Computed values

crystal	symmetry	case	method	remark	avg. in-plane stress (+ = tension) [GPa]
tetragonal NaNbO3	P4/mbm	+2% biaxial strain in the (110) plane, other dimensions held	DFT (PBE)	-	7.558
Mg2SSe	P-4m2	+2% (001) biaxial strain	DFT (PBE)	-	0.818
Ge5Si3	R3m	(0001) biaxial strain, ε_∥ = +3%, ε_⊥ = 0	DFT-LDA	-	5.410
Ni3Cu3Sn2	Pmm2	(001) biaxial strain, ε_∥ = +1%, ε_⊥ = 0	DFT (PBE)	doubtful	3.027
CuS	P42/mmc	+2% (001) biaxial strain	DFT (PBEsol)	doubtful	2.078
14H-SiC	-	(10-10) biaxial strain, ε_∥ = +1.5%, ε_⊥ = 0	DFT (PBE)	-	7.881
gamma-Si3N4	Fd-3m	(001) biaxial strain, ε_∥ = +1%, ε_⊥ = 0	DFT (PBEsol)	-	6.940
MnVNP	Cc	(001) biaxial strain, ε_∥ = +1.6%, ε_⊥ = 0	DFT (PBEsol)	-	6.080
InGa3AlSb5	Imm2	+1.2% (001) biaxial strain	DFT (PBE)	-	0.775
Sn3SiGe4	P3m1	-1.5% (11-20) biaxial strain	PBE+SOC	-	-1.168
Cs2Zn3ZrF12	R-3m	+3.6% (0001) biaxial strain	DFT-LDA	-	3.682
Ba3Ti2SnO9	Cmmm	(001) biaxial strain, ε_∥ = -3%, ε_⊥ = 0	DFT (PBE)	-	-13.38
CoCuSn2	P-3m1	-2.4% (11-20) biaxial strain	DFT (PBEsol)	doubtful	-4.497
YLuAl2O6	P-3m1	-3.6% biaxial strain in the (0001) plane, other dimensions held	DFT (PBEsol)	-	-17.82
ZrSnO4	Cmmm	-1% (010) biaxial strain	DFT (PBEsol)	doubtful	-5.885
Au7Cu	C2/m	+2% (100) biaxial strain	DFT (PBEsol)	-	3.172
TiSi3C4	P3m1	-0.8% (0001) biaxial strain	GFN1-xTB (tight binding)	-	-3.442
CdHg5S6	Pm	-2.25% biaxial strain in the (001) plane, other dimensions held	DFT (PBE)	-	-2.888
Ge2BiSbTeSe4	Cm	-3.6% biaxial strain in the (100) plane, other dimensions held	DFT (PBEsol)	-	-5.757
rhombohedral Sb	R-3m	+2.25% biaxial strain in the (11-20) plane	DFT (PBE)	-	1.349
Si2GeO6	C222	+2% (001) biaxial strain	r2SCAN meta-GGA	-	2.458
Ga8Se5S3	Cm	(100) biaxial strain, ε_∥ = -3.6%, ε_⊥ = 0	r²SCAN+D3(BJ)	-	-5.977
Ga2AlAs3	P-4m2	(110) biaxial strain, ε_∥ = +4.5%, ε_⊥ = 0	DFT (PBEsol)	-	5.901
SnWO5	Pmc21	+1.6% (100) biaxial strain	MACE-MPA-0 (machine-learned potential)	doubtful: it relaxed to a cell whose proportions differ from the given one's by over 8%	1.145
CsSnBrI2 perovskite	P4/mmm	-0.75% (001) biaxial strain	r2SCAN meta-GGA	-	-0.364
MgCd2ZnTe4	Cm	(001) biaxial strain, ε_∥ = +2%, ε_⊥ = 0	DFT (PBE)	-	1.498
AuHgPb8	C222	-3% (010) biaxial strain	DFT (PBE)	-	-1.483
K4Li2AsP	Amm2	(001) biaxial strain, ε_∥ = +3%, ε_⊥ = 0	DFT (PBE)	-	1.059
hcp Cu	P63/mmc	+1.6% biaxial strain in the (0001) plane	PBE+D3(BJ)	doubtful	5.219
PdAu4	C2/m	+1.5% (010) biaxial strain	DFT (PBEsol)	-	1.672
α-CsSnI3	-	(111) biaxial strain, ε_∥ = -2.4%, ε_⊥ = 0	DFT (PBE)	-	-0.917
Ge2Ga2Te5	P-3m1	-2.4% (0001) biaxial strain	rev-vdW-DF2	-	-1.980